{"formula": "tetragonal YPtAg2", "sg": "#139", "case": "(100)-oriented surface, film 4.0 angstroms in thickness", "xc": "DFT (r2SCAN)", "workfunction [eV]": 3.36}
{"formula": "Mg2Pd4Sn3", "case": "slab model of the (001) surface, ~9 Å thick ({0001} of the parent hexagonal lattice), outermost Sn replaced by Si", "xc": "MVS", "remark": "doubtful", "workfunction [eV]": 5.08}
{"formula": "orthorhombic CrRu2", "sg": "#62", "case": "(100)-oriented surface, film 5.1 angstroms in thickness", "xc": "r2SCAN+rVV10", "workfunction [eV]": 4.70}
{"formula": "Ca4SnP", "sg": "P4/mmm", "case": "(101) surface, 4.1 Å film", "xc": "DFT-LDA", "workfunction [eV]": 2.02}